Simulation summary

According to r²SCAN with HSE06 band edges, a vacant aluminum site (VAl) in Ga3AlN4 in Cm, monoclinic has an emission FWHM at room temperature for electron capture in charge state 0 of 0.38 eV. According to r²SCAN with HSE06 band edges, interstitial copper (Cu_i) in AgCu2PS4 in I-42m, tetragonal (remark: further charges may be stable) has a photoluminescence linewidth at room temperature for recombination of a valence-band hole with the defect in charge state -1 of 0.32 eV.